- GaIn3N2As2 in P3m1, no. 156: MACE-MPA-0 (machine-learned potential) heat of formation 0.01 eV/atom